| crystal | symmetry | method | mean atomic volume [Å³/atom] |
|---|---|---|---|
| rhombohedral Al4InP4Sb | #160 | GGA-PBEsol | 23.0 |
| ZnAgIn2Al6 | Amm2 | HSEsol | 19.2 |